compound, space group, method, result
rhombohedral Sr-Ni-Cu compound Sr2Ni5Cu12, "R-3m, #166", DFT-r2SCAN, partial DOS of Sr 4d states at EF per eV and Sr atom 0.32; partial DOS of Ni 3d states at EF per eV and Ni atom 0.76; partial DOS of Cu 3d states at EF per eV and Cu atom 0.10
monoclinic copper iridium sulfide CuIrS2, "C2/m, #12", DFT-r2SCAN, me* 0.52 m0